Calculations on Zn2CdO3 (Cmc21) with B1WC yield a mixing enthalpy with respect to P63mc ZnO and P63mc CdO of 0.146 meV atom⁻¹.